DFT results

Formula; Symmetry; System; Functional; Remark; Calculated band-gap energy [eV]
Ca2In2O5; Ima2; on the lattice of Sr2In2O5; HSE06@PBE; doubtful: the cells may differ in a second way, such as a distortion that only some of them made, so their differences needn't come from the stated change; 2.10